## triclinic ordered GeSe$_{0.25}$S$_{0.75}$ [P$\bar{1}$], erbium replacing germanium, ordered alloy, site 2i, nearest neighbors S ×3, mean distance 2.44 Å, μ set to pure-element values
r²SCAN+rVV10 with HSE06 band edges results
remark: the guest's 4f shell is frozen; not checked against measurements
formation energy for E$_F$ in the middle of the band gap: -3.77 eV
equilibrium charge state for a mid-gap Fermi level: 1 e

## a-Ga-Zn-O (cation ratio Ga:Zn = 5:1), O atom (bonded to 3 Ga; 3.24 Å from the defect) at an O vacancy with one H 2.1 Å away (charge -1; as H on metal; the missing O was bonded to 3 Ga; the metals nearest to the vacant site are Ga at 1.5 Å, Ga at 1.6 Å, Ga at 2.1 Å, Ga at 3.2 Å and Zn at 3.3 Å)
LAK on r²SCAN geometries results
remark: such values missed their lab check; a learned potential made the glass; metals trap two of the electrons
¹⁷O QCC (C_Q): 5.03 MHz

## amorphous In-Ga-Zn-O (In:Ga:Zn = 2:3:1), O atom (bonded to 1 In and 2 Zn; 3.65 Å from the defect) at interstitial H (charge -1; as a hydroxyl; nearest metals Zn at 2.4 Å, Ga at 2.6 Å, In at 2.7 Å, In at 2.8 Å and Ga at 3.0 Å)
r²SCAN results
remark: not checked against measurements; a learned potential made the glass; it may ionize in a larger cell; metals trap two of the electrons, and in HSE06 such forms are almost never as stable as charge +1; without the cell's charged background, about 0.2 eV higher per unit of positive charge; with the core hole its sign may differ
O 1s binding energy shift without final-state effects, relative to the O average in the defect-free film: -0.47 eV
initial-state contribution to the O 1s binding energy shift, referenced to the same atom with no defect present: 0.11 eV

## 4H-SiC(0001) fully terminated by OH on the top-layer Si atoms, one per atom, reaction O-H* + InMe3 → O-InMe2* + CH4 (first ligand exchange), calculated in a cell of 0.98 square nanometers
transition-state theory on HSE06-D3(BJ)//r²SCAN+rVV10 with a CCSD(T) cluster correction results
remark: r2SCAN+rVV10 missed its lab check on barriers; on the hexagonally stacked one of this polytype's two terraces
common logarithm of the rate coefficient in s⁻¹ for reaction from the adsorbed state at T = 300 °C: 7.2
common logarithm of the rate coefficient in s⁻¹ for reaction from the adsorbed state at T = 400 °C: 8.0

## Mo(C6H6)2 adsorbed on Mo(321) precovered with 6.6 CO per nm², 1.67 nm² cell
rev-vdW-DF2 results
remark: a bond is so stretched that an adsorbate may be little more than its pieces
net atoms-in-molecules (AIM) charge of the adsorbate: -1.14 e
ΔΦ$_{ads}$: -0.75 eV
highest harmonic wavenumber of the adsorbate: 3146 1/cm

## [Ba(H$_2$PO$_4$)(H$_2$O)$_8$]⁺ in aqueous solution, capped square antiprismatic, singlet, ligand bound by 1 phosphoryl O, protonated at phosphoryl O ×2; ligand, in any protonation state: phosphate
B3LYP-D4/C-PCM with no outer waters results
bond length from Ba to the phosphoryl O of the ligand: 2.745 Å
shortest Ba–OH2 bond length: 2.807 Å
maximum Ba–O(water) bond length: 2.961 Å

## H3PO4-induced splitting of AlCl2(H2O)-AsH2 (AlAs model cluster) at its Al–As bond under aqueous conditions, microsolvated by 3 extra waters, 1 mol/L etchant, metal binds the entering ligand first
LC-ωPBE-D3(BJ)/SMD//B3LYP-D4 results
remark: this method missed its lab check; includes the metal's uptake of water; the metal may hold too few waters
Gibbs free energy change from the separated reactants to the product complex at 25 °C: -111.9 kJ/mol

## chlorinated α-Al$_2$O$_3$(0001) surface: 5.1 terminal Cl per nm², 5.1 bridging OH per nm², reaction O-H* + SiH2Cl2 → O-SiH2Cl* + HCl (first ligand exchange), calculated in a cell of 1.37 square nanometers
r²SCAN+rVV10 results
Δμ$_⊥$ per cell after the step vs. the surface before it (positive outward, any gas product removed): 0.16 e Å

## Ir [Fm-3m], cleavage through a sheet of S on Ir sites in the (111) plane, 3.91 S per nm² or 1 per 4 primitive cells of the plane, neutral cell, cut between atomic planes 2.22 Å apart, with S in the crystal before cleaving
r²SCAN results
Bader charge on S: -0.11 e
nearest S–Ir separation: 2.242 Å
dilation normal to the plane of the sheet: 0.08 Å

## cuprite (Cu$_2$O), $\mathrm{Cl_{O}}$-$\mathrm{H_{i}}$ pair, charge state 0
r²SCAN results
remark: such values missed their lab check, which had only other elements
initial-state Cu 2p core-level shift ΔE$_B$ with respect to the perfect crystal for the atom at 1.9 Å from the defect centre: -0.58 eV
initial-state Cu 2p core-level shift ΔE$_B$ with respect to the perfect crystal for the atom at 2.2 Å from the defect centre: -0.11 eV
initial-state Cu 2p core-level shift ΔE$_B$ with respect to the perfect crystal for the atom at 2.3 Å from the defect centre: -0.11 eV
initial-state Cu 2p core-level shift ΔE$_B$ with respect to the perfect crystal for the atom at 2.5 Å from the defect centre: 0.36 eV
initial-state Cu 2p core-level binding-energy shift relative to the perfect crystal (single atom 3.2 Å from the defect center, lower value of the 2 inequivalent sites at that distance): 0.35 eV
Cu 2p BE(defective) − BE(pristine), initial state only, single atom, higher-valued of 2 kinds of site at 3.2 Å from the defect centre: 0.54 eV

## cubic ordered Mg$_{0.75}$Cd$_{0.25}$Te [P$\bar{4}$3m], $\mathrm{Nb_{Cd}}$, atomically ordered alloy, each species in equilibrium with its pure elemental phase
r²SCAN+rVV10 with HSE06 band edges results
remark: not checked against measurements
formation energy for E$_F$ in the middle of the band gap: 1.97 eV
equilibrium charge state for a mid-gap Fermi level: 1 e

## Si2CN4 [Aea2], Ta on Si's site
r²SCAN results
Ta–N nearest-neighbour bond length for charge -2: 1.89 Å
off-centre displacement of the Ta atom at charge -2: 0.57 Å
Ta–N nearest-neighbour bond length for charge -3: 1.98 Å
off-centre displacement of the Ta atom at charge -3: 0.23 Å

## adsorbate-free Al(111) surface, ordered monolayer of the thiol C8H18S (R-SH → RS* + ½ H2, R = octyl), packing density 4.84 molecules/nm², 1 per supercell
r²SCAN+rVV10 on rev-vdW-DF2 geometries results
remark: not checked against measurements
φ (uncoated substrate): 4.21 eV

## gas-phase dissociative ionization e⁻ + V(O)Et3 → V(O)Et2 + C2H5⁺ + 2 e⁻
r²SCAN-D4//ωB97X-D3(BJ) results
remark: not checked against measurements
0 K thermochemical limit for the reaction: 10.37 eV

## TiSi [Pnma], Pt migration by the interstitial mechanism, axes b < c < a
r²SCAN results
remark: not checked against measurements
migration barrier E$_m$ (∥ [010]): 1.76 eV
3D migration barrier: 1.96 eV
dissolution energy of Pt at the rate-limiting saddle point (reference: bulk platinum): 4.69 eV
true interstitial energy above the ground-state configuration on a host lattice site: 0.02 eV
activation energy for migration as a true interstitial, with no stop on a host atom's site: 1.75 eV

## diamond cubic Si [Fd-3m], Ga on Si's site next to interstitial Cr, charge 0, spin 5/2, about C3v symmetry, nucleus: Si with 4 Si at 2.35 to 2.42 Å and 1 Cr at 2.76 Å, 2.76 Å from the atom with the most spin, mean of 3 alike
HSE results
remark: the isotropic part lacks core polarization
²⁹Si isotropic hyperfine coupling constant: 1.68 MHz
²⁹Si dipolar hyperfine coupling T (A∥ = a$_{iso}$ + 2T): -1.35 MHz

## bare (10$\bar{1}$0)-oriented AlN surface, ordered monolayer of the thiol C11H24S (R-SH → RS* + H*, R = undecyl, H* on a surface anion), packing density 4.32 molecules/nm², 2 per supercell
rev-vdW-DF2 results
remark: this kind of calculation missed its lab check
monolayer thickness (top atom of the uncoated surface to top atom of the molecules, excluding H): 12.6 Å

## monoclinic HfO$_2$($\bar{1}$11) with hydroxyl coverages of 2.3 OH/nm² (terminal) and 2.3 OH/nm² (bridging), reaction O-H* + Mn(EtCp)2 → O-Mn(EtCp)* + EtCpH (first ligand exchange), cell cross-section 1.31 nm² parallel to the surface
HSE06-D3(BJ)//r²SCAN+rVV10 results
remark: not checked against measurements; a bond of the adsorbed molecule has already changed; the gas's spin state is unsure
adsorption energy before reaction (negative if bound): -2.00 eV

## bare β-Ga2O3(010), N atom (bonded to 2 C and Hf) of intact adsorbed Hf(NMe2)4, coverage 0.73 per nm²
PBEsol ΔSCF on r²SCAN+rVV10 geometries results
remark: not checked against measurements; the surface is metastable, as it has a lower form; partly dissociated, with a bond stretched by over 18%; a bond of the surface opens
N 1s XPS peak shift in binding energy, with N bonded to 2 C and one Hf in vapor-phase Hf(NMe2)4 set to zero: 0.67 eV

## β-Si$_3$N$_4$, $\mathrm{C_{Si}}$-$\mathrm{C_{Si}}$ pair, total spin moment of 1 μB in the -1 charge state and 0 μB in the -2 charge state, with a metastable structure in the -2 charge state
HISS results
remark: one charge is never the lowest (negative U)
offset ΔQ of the potential energy curve minima for charge states -1 and -2: 1.45 amu^½ Å
largest atomic displacement between the -1 and -2 charge states: 0.25 Å

## Mo substituting for Al at the Σ9 (221)[1$\bar{1}$0] symmetric tilt grain boundary in CsCl-type NiAl, Al substitutional site, 2.2 Å off the boundary plane, 1 solute/0.74 nm²
r²SCAN results
remark: not checked against measurements
segregation energy relative to a substitutional site in bulk NiAl (negative = favorable segregation): -0.92 eV

## reaction Ni(PF$_3$)$_4$(g) + 1/3 Si$_3$H$_8$(g) → NiSi(s) + 4 PF$_3$(g) + 4/3 H$_2$(g), per Ni(PF$_3$)$_4$ consumed
r²SCAN+rVV10//rev-vdW-DF2 results
remark: this method missed its lab check, putting depositions too far uphill
free energy change of the reaction at 200 °C, 1 bar of each gas: -1.61 eV
free energy change of the reaction at 300 °C, 1 bar of each gas: -2.18 eV
free energy change of the reaction at 400 °C, 1 bar of each gas: -2.74 eV

## Zn diffusion along the (21-31) twin boundary in hcp Ru
r²SCAN results
remark: this method missed its lab check
total activation energy for diffusion along [$\bar{1}$2$\bar{1}$$\bar{3}$]: 2.50 eV
activation energy including any defect formation (in the plane, perpendicular to [-12-1-3]): 2.90 eV
change in diffusion activation energy from bulk to boundary (direction of lowest activation energy): -2.21 eV
ΔQ + E$_{seg}$ for the direction of lowest activation energy, with ΔQ = Q$_{gb}$ − Q$_{bulk}$: -2.83 eV

## interface-near V_Si beneath pseudomorphically strained Ge on Si(001), 2.1 Å into Si from interface 1, 4-fold Si-coordinated site
HSE results
remark: one site in one model; one charge is only metastable; the defect moves or rebonds away from this site; a nearby site is lower; this method missed its lab check
total mass-weighted displacement, -1/-2: 9.2 amu^½ Å

## HF-mediated Si–O bond cleavage of Si(OH)$_3$-OH in water, extra explicit waters: 4, etchant: 1 M, mechanism: associative
ωB97M-V/SMD//B3LYP-D4 results
remark: this method missed its lab check
ΔE$_{el}$(separated reactants → product complex): -70.9 kJ/mol

## a single Zr adatom on bare GaN(10-10)
GGA-PBEsol results
remark: the same calculation in r2SCAN+rVV10 missed its lab check on metal adatoms; the adatom is metastable, as it's lower once it enters or rearranges the surface
adatom adsorption energy, E$_{ads}$ = E(slab+atom) − E(slab) − E(atom): -6.144 eV

## cubic ordered Mg$_{0.25}$Zn$_{0.75}$Se [P$\bar{4}$3m], $\mathrm{P_{Mg}}$, ordered alloy
HSE results
remark: a further charge may be stable
highest thermodynamically stable charge state: 3 e
minimum stable charge q$_{min}$: -1 e

## trigonal Ta$_2$N [P$\bar{3}$1m], Cd diffusing interstitially
r²SCAN results
remark: not checked against measurements
migration barrier within the (001) plane: 1.40 eV
3D migration barrier: 3.12 eV
dissolution energy of Cd at the rate-limiting saddle point (reference: bulk cadmium): 10.33 eV

## monoclinic ZrO$_2$ [P2$_1$/c], $\mathrm{N_{O}}$, charge +2, at a 3-fold site of O, C1 symmetry, atom: the defect's N, with 1 O and 2 Zr as neighbours
r²SCAN results
single-atom spring constant k$_{max}$ along the stiffest direction with all other atoms clamped: 30.8 eV/Å²
on-site IFC (intermediate axis, other atoms fixed): 16.4 eV/Å²
minimum principal value of the onsite force-constant tensor Φ$_{ii}$ (all other atoms clamped): 5.54 eV/Å²

## cubic MgO [Fm$\bar{3}$m], $\mathrm{Al_{Mg}}$-$\mathrm{Ti_{Mg}}$ pair, charge 0, spin 3/2, about C2v symmetry, nucleus: O with 1 Al at 1.99 Å and 5 Mg at 2.09 to 2.22 Å, 4.63 Å from the atom with the most spin, mean of 2 alike
r²SCAN on HSE06 geometries results
C$_Q$(¹⁷O): -1.62 MHz
net unpaired spin inside the atomic Voronoi polyhedron: 0.003 electrons

## α-quartz SiO2(0001) with 9.7 F per nm², etch step (*O)2SiF2 + F(g) → (*O)SiF3 + *O• (F• breaking the Si-O back bond, from the Si side), 1.44 nm² cell
HSE06-D3(BJ)//r²SCAN+rVV10 with a ωB97M-V cluster correction results
remark: r2SCAN+rVV10 missed its lab check on barriers; semilocal DFT tends to lower or remove radicals' barriers
forward activation barrier starting from the adsorbed reactant: 0.94 eV
saddle-point energy relative to the separated reactants: 0.88 eV
E$_b$,rev: 1.33 eV

## a-Ga-Zn-O (cation ratio Ga:Zn = 2:1), Zn atom (bonded to 4 O; 3.54 Å from the defect) at an O vacancy (charge 0; the missing O was bonded to 2 Ga and 1 Zn; nearest metals Ga at 1.6 Å, Zn at 1.8 Å, Ga at 2.3 Å, Ga at 2.5 Å and Zn at 3.4 Å)
r²SCAN results
remark: such values missed their lab check; a learned potential made the glass
⁶⁷Zn quadrupole coupling constant (C_Q): 11.8 MHz
asymmetry η$_Q$ of the quadrupole coupling tensor: 0.40